With DFT-PBEsol, we obtain for palladium as a solute on the (100) face of Cu [Fm-3m, No. 225] (Pd atom adsorbed at the step, Pd–Pd spacing 7.6 Å along it, steps running along [011] between 11.4 Å terraces on non-reconstructed vicinal (9 -1 1)) a height relative to the unrelaxed step edge of -0.03 angstrom, a lateral offset from the unrelaxed step edge toward the lower terrace of 2.48 angstrom and a closest Pd-Cu contact of 2.48 angstrom.